Simulation summary

Mn-Fe-Pd-Ni compound MnFe2PdNi2 [#123], (110)-oriented surface, 5.5 Å film / r2SCAN / mean NN distance 2.459 Å / film thickness (nucleus to nucleus) 4.275 Å / closest atom–atom distance 2.382 Å
La3CuSiS7 [#173], S-site Cl (ClS) (site 3 of 3), 1 in 28 / r2SCAN / substitutional energy 1.01 eV